| formula | space group | method | result |
|---|---|---|---|
| Al2Pd9Zn | P4/mmm | r²SCAN | n(Pd 4d) per atom summed over filled states 9.3; occupied Pd 4d band centre relative to EF -2.77 eV; n(Zn 3d) per atom summed over filled states 10; occupied Zn 3d band centre relative to EF -6.94 eV; n(Al 3p) per atom summed over filled states 1.9; occupied Al 3p band centre relative to EF -3.90 eV |
| Al2B2CaO7 | R-3c | r²SCAN | in-plane (ab) hole effective mass 19 m_0; mh* (∥ c) 7.7 m_0 |